When interstitial H near the interface of Al2O3 on As-terminated In0.5Ga0.5As(001) (1.3 Å into the In0.5Ga0.5As from interface 2, the lower As-terminated (001) face of In0.5Ga0.5As against Al2O3, bonded to 1 As at charge +1, bonded to 1 As at charge -1) is calculated with TASK (remark: one site in one model; not converged with the cell's size; the same calculation in HSE06 missed its lab check), the +1/-1 trap level above the In0.5Ga0.5As valence band edge is 0.76 eV.